DFT results

We ran r2SCAN+rVV10 on Ir(111) on Ti2N(111) (anti-rutile structure) (remark: this method failed its lab check) and found that its equilibrium wetting angle θ$_{eq}$ is 51 deg.
We ran r2SCAN+rVV10 on Au(111) on ScB2(10−11) (aluminium diboride structure) (remark: the work of adhesion missed its lab check) and found that its equilibrium wetting angle θ$_{eq}$ is 22 deg.
When Cr(110) on WC-ended W2C(110) (ζ-Fe2N structure) is calculated with r2SCAN+rVV10, the equilibrium wetting angle θ$_{eq}$ is 56 deg.
When Bi (0001) in contact with YB$_{6}$ (111) (calcium hexaboride type) is calculated with r2SCAN+rVV10, the equilibrium wetting angle θ$_{eq}$ is 29 deg.
We ran r2SCAN+rVV10 on TiN (001) in contact with B-terminated AlB$_{2}$ (0001) (aluminium diboride type) (remark: this method failed its lab check) and found that its equilibrium wetting angle θ$_{eq}$ is 60 deg.
We ran r2SCAN+rVV10 on La (111) in contact with Ga$_{2}$O$_{3}$ (100) (β-gallia structure) (remark: this method failed its lab check) and found that its equilibrium wetting angle θ$_{eq}$ is 46 deg.
We ran r2SCAN+rVV10 on Au (001) in contact with Si-terminated CoSi (111) (FeSi type) and found that its equilibrium wetting angle θ$_{eq}$ is 21 deg.
When Ca (001) in contact with TiN (001) (rock salt type) is calculated with r2SCAN+rVV10, the equilibrium wetting angle θ$_{eq}$ is 20 deg.